Simulation summary

[r2SCAN ΔSCF on r2SCAN+rVV10 geometries] α-cristobalite SiO2(101) slab with single (Q3) silanols at a coverage of 4.9 nm⁻², C atom (bonded to H and 3 C; one of 3 alike) of intact adsorbed Al(iBu)3, areal coverage of 0.61 per square nanometer (remark: not checked against measurements): core-level C 1s binding-energy shift (relative to C bonded to H and 3 C in gaseous Al(iBu)3) = -0.56 eV, initial-state part of the C 1s shift (relative to C bonded to H and 3 C in gaseous Al(iBu)3) = -0.06 eV, final-state (screening) part of the C 1s shift (relative to C bonded to H and 3 C in gaseous Al(iBu)3) = -0.50 eV